DFT results

[r²SCAN] La8Ge5Te (I-4), (123) surface: E_surf = 0.94 J/m²
[r²SCAN] La6TcO12 (R-3): volume per atom = 16.0 Å³ per atom
[r²SCAN] Fe6LiGe4 (R-3m): calculated E_g = 0.00 eV
[derived from r2SCAN and from the RPA on formation and cohesion (on r2SCAN's orbitals)] 8H-SiC: absolute difference between the RPA and DFT formation energies = 0.05 eV/atom
[r²SCAN] Ti5Sr5O13 (P-1): bulk modulus B_0 = 140 GPa
[r²SCAN] Ir2LiO6 (P4_2/mnm): magnetization M = 0.00 μ_B/atom
[r2SCAN+U] V7O13 (P1): calculated E_g = 0.25 eV
[r2SCAN+rVV10] Y3SiTe2 (Immm): volume per atom = 27.8 Å³ per atom
[r2SCAN+rVV10] CsMgBr3 (P63/mmc): modulus of rigidity = 8 GPa, Young's modulus of elasticity = 21 GPa
[r²SCAN] InPd2Ba (Pnma), (110) surface: work function = 3.19 eV
[r²SCAN] Ti2O(PO4)2·2H2O (P-1): bulk modulus B_0 = 51 GPa
[the RPA on the bulk modulus (on r2SCAN's orbitals)] Ga3Te (R-3m): B_RPA = 46.7 GPa